Computed values

According to RPBE + transition-state theory with a kT/h prefactor, a Si dangling bond (backed by three Si, a model of the Pb1 centre) near the interface of Si4O5N2 on (001)-oriented Si (1.0 Å into the Si from interface 2, total charge 0, reaction: Si-F → bare Si + F in a nearby bond) (remark: one path at one site in one model; the bonds that change differ from those named; may include a change elsewhere in the stack; not checked against measurements) has a lg k_f at 125 °C, k_f in s⁻¹ of -14.9 and a lg k_f at 400 °C, k_f in s⁻¹ of -3.3.